DFT results

According to r2SCAN+D3(BJ), Pt4S5Te3 (space group Pm) has a cell volume per atom of 20.8 A^3/atom.

According to DFT (LDA), Li2MgSnTe4 (space group I-4) has a cell volume per atom of 31.4 A^3/atom.

At the r2SCAN+SOC level, Cl6CsV (space group #12) shows a cell volume per atom of 31.0 A^3/atom.

At the DFT (PBEsol) level, V9W4 (space group #166) shows a cell volume per atom of 13.9 A^3/atom.